DFT results

At the HSE06 level, F-decorated O vacancy near the interface of amorphous SiO$_2$ on amorphous InGaZnO$_4$ (interface model 2) (3.2 Å from interface 1 on the amorphous InGaZnO$_4$ side) (remark: one site in one model; a nearby site is lower; a lower state of another sort isn't counted; a lower structure may be missing; includes a wider rearrangement of the stack; not checked against measurements) shows a binding energy (positive if bound) relative to interstitial F 7.0 Å into the amorphous InGaZnO4 (Fermi level at the VBM of amorphous InGaZnO4) of 3.48 eV.